DFT results

Rh(111) (clean surface), surface Rh atom (bonded to 9 Rh, and to Si of the adsorbate; 0.1 Å above the adsorbate-free surface's top heavy atom; one of 3 alike) beside the adsorbed product of the step SiMe3* → SiMe2* + Me* (earlier: SiMe3(NMe2) dissociates at its bond to NMe2), coverage 1.01 per nm² by r2SCAN on r2SCAN+rVV10 geometries (remark: the product may have lower forms) → ground-state Bader charge of Rh -0.41 e, q$_{Bader}$(Rh) with the core hole (hole charge included) -0.45 e